formula & system & method & remark & result \\
\hline
oxidation of the Ge-Si bond in the SiGe cluster model GeH3-SiH3 by aqueous peracetic acid & microsolvated by 3 additional waters, 1 mol/L etchant, concerted oxidation & ωB97M-V/C-PCM//B3LYP-D4 & this method missed its lab check & ΔG of the reactant complex vs. separated reactants (25 °C) 36.8 kJ mol⁻¹; Gibbs energy of the transition state relative to the separated reactants (Ge-O forms, Si-O forms, Ge-Si breaks, O-O breaks and H transfer, 25 °C) 129.2 kJ/mol; Gibbs free energy of the product complex relative to the separated reactants at 25 °C -400.3 kJ mol⁻¹ \\
Ge–H cleavage of Ge(OH)3-H by F⁻ (in water) & 3 additional explicit H₂O, etchant at 1 mol L⁻¹, associative reaction path & ωB97M-V/SMD//B3LYP-D4 & this method missed its lab check & ΔG of the reactant complex vs. separated reactants (25 °C) 20.2 kJ mol⁻¹; ΔG_TS1 relative to the sum of the isolated reactants (Ge–F bond making, T = 25 °C) 31.3 kJ mol⁻¹; relative Gibbs energy of intermediate 1 (adduct, 25 °C, separated reactants = 0) 27.5 kJ mol⁻¹; Gibbs free energy change ΔG on going from the separated reactants to the second TS (Ge–H scission) at 25 °C 147.3 kJ mol⁻¹; G(INT2) − G(separated reactants) at 25 °C (bond broken, new group on the center) 136.9 kJ mol⁻¹; Gibbs energy ΔG of transition state 3 (involving 2 hydrogen transfers) at 25 °C referenced to the reactants at infinite separation 149.1 kJ mol⁻¹ \\
aqueous Si(NH2)3-N(CH3)SiH3 + H3PO4 reaction (Si–N cleavage, SiCN cluster model) & 3 additional explicit H₂O, etchant at 1 mol L⁻¹, associative reaction path & LC-ωPBE-D3(BJ)/SMD//B3LYP-D4 & this method missed its lab check & ΔG of the reactant complex vs. separated reactants (25 °C) -18.5 kJ mol⁻¹; G_rel of the Si–O bond-forming, H-transfer transition state TS1 (25 °C, zero at separated reactants) 1.4 kJ mol⁻¹; relative Gibbs energy of intermediate 1 (adduct, 25 °C, separated reactants = 0) -76.1 kJ mol⁻¹; Gibbs energy ΔG at 25 °C of transition state 2 (2 hydrogen transfers) referenced to infinitely separated reactants -33.3 kJ mol⁻¹; ΔG(separated reactants → adduct Int2) at 25 °C -46.8 kJ mol⁻¹; Gibbs energy ΔG of transition state 3 (involving 2 hydrogen transfers) at 25 °C referenced to the reactants at infinite separation -41.8 kJ mol⁻¹ \\
HF-assisted hydrolysis of the Si–Cl bond in SiCl3-Cl in aqueous solution & 3 additional explicit H₂O, etchant at 1 mol L⁻¹, associative reaction path & ωB97M-V/C-PCM//B3LYP-D4 & this method missed its lab check & ΔG of the reactant complex vs. separated reactants (25 °C) 38.5 kJ mol⁻¹; G_rel of the Si–F bond-forming, H-transfer transition state TS1 (25 °C, zero at separated reactants) 63.4 kJ mol⁻¹; relative Gibbs energy of intermediate 1 (adduct, 25 °C, separated reactants = 0) 10.7 kJ mol⁻¹; ΔG‡(TS2) with respect to the separated reactants for Si–O bond formation at 25 °C 25.2 kJ mol⁻¹; ΔG(separated reactants → adduct Int2) at 25 °C 7.3 kJ mol⁻¹; G(TS3) − G(separated reactants) at 25 °C for Si–F bond breaking with 2 H transfers 60.8 kJ mol⁻¹ \\
aqueous cleavage of the B-N bond of B(OH)2-NHBH2 (a cluster model of boron nitride) by F⁻ & 3 additional explicit H₂O, etchant at 1 mol L⁻¹, associative reaction path & ωB97M-V/C-PCM//B3LYP-D4 & this method missed its lab check & ΔG of the reactant complex vs. separated reactants (25 °C) 15.4 kJ mol⁻¹; ΔG_TS1 relative to the sum of the isolated reactants (B–F bond making, T = 25 °C) 52.4 kJ mol⁻¹; relative Gibbs energy of the intermediate adduct (25 °C, separated reactants taken as zero) 20.4 kJ mol⁻¹; ΔG(TS2, B–N cleavage + H transfer) vs. separated reactants at 25 °C 111.9 kJ mol⁻¹; Gibbs free energy of the product complex relative to the separated reactants at 25 °C -13.1 kJ mol⁻¹ \\
aqueous oxidation of the Si-H bond of Si-H at a corner of a ten-atom cage cut from silicon and capped with H, as on a (111) face (a cluster model of silicon) by HO2⁻ & with 3 extra water molecules treated explicitly, 1 mol L⁻¹ etchant, oxidation via a multistep mechanism & PBE0-D3(BJ)/SMD//B3LYP-D4 & this method missed its lab check & ΔG of the reactant complex vs. separated reactants (25 °C) 17.5 kJ mol⁻¹; ΔG_TS1 relative to the sum of the isolated reactants (Si–O bond making, T = 25 °C) 39.2 kJ mol⁻¹; relative Gibbs energy of the intermediate adduct (25 °C, separated reactants taken as zero) 21.8 kJ mol⁻¹; Gibbs energy at 25 °C of the 2nd TS (forming bond H–O, breaking bonds Si–H and O–O) minus that of the separated reactants 72.6 kJ mol⁻¹; Gibbs free energy of the product complex relative to the separated reactants at 25 °C -408.3 kJ mol⁻¹ \\
neutral Si–N hydrolysis of Si(NHSiH3)2F-NHSiH3 (Si3N4 cluster model) in water & model with 3 extra explicit waters, reacting associatively in pure water & ωB97M-V/C-PCM//B3LYP-D4 & this method missed its lab check & ΔG of the reactant complex vs. separated reactants (25 °C) 25.9 kJ mol⁻¹; ΔG_TS1 relative to the sum of the isolated reactants (Si–O bond making, T = 25 °C) 45.5 kJ mol⁻¹; relative Gibbs energy of intermediate 1 (adduct, 25 °C, separated reactants = 0) 39.9 kJ mol⁻¹; Gibbs energy ΔG at 25 °C of transition state 2 (3 hydrogen transfers) referenced to infinitely separated reactants 76.4 kJ mol⁻¹; ΔG(separated reactants → adduct Int2) at 25 °C 20.6 kJ mol⁻¹; ΔG(separated reactants → Si-N cleavage TS3) at 25 °C 18.1 kJ mol⁻¹ \\
Si–Si scission by H2O(l) at SiH2-Si in a Si(100) cluster model (edge site, H-terminated Si10 cage) & pure water, 3 explicit water molecules added, direct reaction, no adduct formed & r2SCAN-D4/SMD//B3LYP-D4 & this method missed its lab check & ΔG of the reactant complex vs. separated reactants (25 °C) 20.8 kJ mol⁻¹; Gibbs free energy change from the separated reactants to the bond-cleaved intermediate bearing a new group on the central atom at 25 °C 96.5 kJ mol⁻¹; Gibbs energy ΔG at 25 °C of transition state 2 (2 hydrogen transfers) referenced to infinitely separated reactants 85.1 kJ mol⁻¹; Gibbs free energy of the product complex relative to the separated reactants at 25 °C -21.9 kJ mol⁻¹ \\
Si-Si bond-breaking attack of OH⁻(aq) on the SiH2(SiH3)-SiH3 cluster model of silicon & 3 additional explicit H₂O, etchant at 1 mol L⁻¹, associative reaction path & PBE0-D3(BJ)/SMD//B3LYP-D4 & this method missed its lab check & ΔG of the reactant complex vs. separated reactants (25 °C) 32.9 kJ mol⁻¹; ΔG_TS1 relative to the sum of the isolated reactants (Si–O bond making, T = 25 °C) 52.3 kJ mol⁻¹; relative Gibbs energy of intermediate 1 (adduct, 25 °C, separated reactants = 0) 40.2 kJ mol⁻¹; ΔG(separated reactants → TS2) for Si–Si bond cleavage at 25 °C 58.5 kJ mol⁻¹; G(INT2) − G(separated reactants) at 25 °C (bond broken, new group on the center) 45.0 kJ mol⁻¹; Gibbs free energy of the product complex relative to the separated reactants at 25 °C -43.3 kJ mol⁻¹ \\
ethylenediamine-assisted hydrolysis of the Si–N bond in the silicon nitride cluster model Si(NH2)3-N(SiH3)2 in aqueous solution & 3 additional explicit H₂O, etchant at 1 mol L⁻¹, associative reaction path & PBE0-D3(BJ)/SMD//B3LYP-D4 & this method missed its lab check & ΔG of the reactant complex vs. separated reactants (25 °C) 12.9 kJ mol⁻¹; G_rel of the Si–O bond-forming, H-transfer transition state TS1 (25 °C, zero at separated reactants) 58.3 kJ mol⁻¹; relative Gibbs energy of intermediate 1 (adduct, 25 °C, separated reactants = 0) 50.8 kJ mol⁻¹; free energy of the hydrogen-transfer transition state TS2 with respect to the isolated reactants at 25 °C 60.8 kJ mol⁻¹; ΔG(separated reactants → adduct Int2) at 25 °C 3.4 kJ mol⁻¹; ΔG(separated reactants → Si-N cleavage TS3) at 25 °C 69.4 kJ mol⁻¹ \\
the aqueous oxidation of the Si-Si bond of Si(OH)-Si under the dimer of a nine-atom cage cut from Si(100) and capped with H (a cluster model of silicon) by H2O2 & 3 further explicit waters, etchant at 1 mol/L, multistep oxidation & ωB97M-V/C-PCM//B3LYP-D4 & this method missed its lab check & ΔG of the reactant complex vs. separated reactants (25 °C) 19.8 kJ mol⁻¹; G_rel of the Si–O bond-forming, H-transfer transition state TS1 (25 °C, zero at separated reactants) 77.5 kJ mol⁻¹; relative Gibbs energy of the intermediate adduct (25 °C, separated reactants taken as zero) 78.4 kJ mol⁻¹; free energy of the second transition state (formation of the Si-O bond, cleavage of the Si-Si and O-O bonds and 3 hydrogen transfers) with respect to the isolated reactants at 25 °C 97.7 kJ mol⁻¹; Gibbs free energy of the product complex relative to the separated reactants at 25 °C -494.3 kJ mol⁻¹ \\
aqueous cleavage of the In-O bond of In(OH)2(H2O)-OSi(OH)3 (a cluster model of a silicate of In) by water & hydrolysis pathway, in pure water, 3 extra water molecules treated explicitly & LC-ωPBE-D3(BJ)/SMD//B3LYP-D4 & this method missed its lab check; includes the metal's uptake of water; the metal may hold too few waters; forms with a further bridge, which can be much lower, were left out & ΔG of the reactant complex vs. separated reactants (25 °C) -23.0 kJ mol⁻¹; ΔG‡ (In–O cleavage, 25 °C, vs. separated reactants) 7.7 kJ mol⁻¹; Gibbs free energy of the product complex relative to the separated reactants at 25 °C -10.7 kJ mol⁻¹ \\
aqueous wet-etch step in which water breaks the Si-Br bond of the post-halogen-etch silicon model cluster SiH2(SiH3)-Br & model with 3 extra explicit waters, reacting associatively in pure water & ωB97M-V/SMD//B3LYP-D4 & this method missed its lab check & ΔG of the reactant complex vs. separated reactants (25 °C) 23.9 kJ mol⁻¹; relative Gibbs energy of the intermediate adduct (25 °C, separated reactants taken as zero) 8.4 kJ mol⁻¹; Gibbs free energy of the product complex relative to the separated reactants at 25 °C -11.2 kJ mol⁻¹ \\
aqueous AlF2(H2O)-OAl(OH)2(H2O) + HCl reaction (Al–O cleavage, Al2O3 cluster model) & reactants plus 3 explicit H2O, preformed etchant complex conc. 1 M, incoming group attaches to the metal first & PBE0-D3(BJ)/SMD//B3LYP-D4 & this method missed its lab check; includes the metal's uptake of water; the metal may hold too few waters; forms with a further bridge, which can be much lower, were left out & ΔG of the reactant complex vs. separated reactants (25 °C) -38.5 kJ mol⁻¹; ΔG_TS1 relative to the sum of the isolated reactants (Al–Cl bond making, T = 25 °C) -2.6 kJ mol⁻¹; G(intermediate) − G(separated reactants) at 25 °C (bond intact, new non-aqua ligand on the metal) -21.7 kJ mol⁻¹; Gibbs free energy change ΔG on going from the separated reactants to the second TS (Al–O scission) at 25 °C 11.6 kJ mol⁻¹; Gibbs free energy of the product complex relative to the separated reactants at 25 °C 1.7 kJ mol⁻¹ \\
aqueous cleavage of the Ge-O bond of Ge(OH)3-OSiH3 (a cluster model of SiGe's oxide) by H2O2 (keeping its O-O bond) & 3 additional explicit H₂O, etchant at 1 mol L⁻¹, associative reaction path & PBE0-D3(BJ)/SMD//B3LYP-D4 & this method missed its lab check & ΔG of the reactant complex vs. separated reactants (25 °C) 17.5 kJ mol⁻¹; G_rel of the Ge–O bond-forming, H-transfer transition state TS1 (25 °C, zero at separated reactants) 49.3 kJ mol⁻¹; relative Gibbs energy of the intermediate adduct (25 °C, separated reactants taken as zero) 46.0 kJ mol⁻¹; ΔG(TS2, Ge–O cleavage + H transfer) vs. separated reactants at 25 °C 70.1 kJ mol⁻¹; Gibbs free energy of the product complex relative to the separated reactants at 25 °C 35.7 kJ mol⁻¹ \\
the aqueous cleavage of the Ge-O bond of Ge(OH)3-OGe(OH)3 (a cluster model of GeO2) by H2SO4 & 3 further explicit waters, etchant at 1 mol/L, its parts already together, associative path & ωB97M-V/C-PCM//B3LYP-D4 & this method missed its lab check & ΔG of the reactant complex vs. separated reactants (25 °C) 11.8 kJ mol⁻¹; G_rel of the Ge–O bond-forming, H-transfer transition state TS1 (25 °C, zero at separated reactants) 23.6 kJ mol⁻¹; relative Gibbs energy of intermediate 1 (adduct, 25 °C, separated reactants = 0) 5.6 kJ mol⁻¹; ΔG(separated reactants → adduct Int2) at 25 °C 17.3 kJ mol⁻¹; ΔG(separated reactants → adduct IM3) at 25 °C 34.3 kJ mol⁻¹; Gibbs free energy of the product complex relative to the separated reactants at 25 °C 22.4 kJ mol⁻¹ \\